Calculated properties

DFT (r2SCAN) gives ZnTbCsO₃ in Cmcm, orthorhombic an E_f of -2.47 eV/atom.
DFT (r2SCAN) gives V₃KO₇ in Pmmn, orthorhombic an E_f of -2.57 eV/atom.
DFT (r2SCAN) predicts that stillwellite-type BaBAsO₅ has an E_f of -2.40 eV/atom.
r²SCAN+U gives Mn2TiO4 in Imma an E_f of -2.57 eV/atom. Experiment gives Mn2TiO4 (tetragonal, P4122) a formation enthalpy of -1750 kJ/mol (298 K).
r²SCANh gives CdAg₂SiS₄ in I4̄2m, tetragonal an E_f of -0.60 eV/atom.
DFT (r2SCAN) gives ScHf4TaGe4 in P4/m an E_f of -0.72 eV/atom.
optB86b-vdW gives ZnSnSbP in Cc an E_f of -0.09 eV/atom.
DFT (r2SCAN) predicts that 9R-BaRuO3 in R-3m has an E_f of -2.04 eV/atom.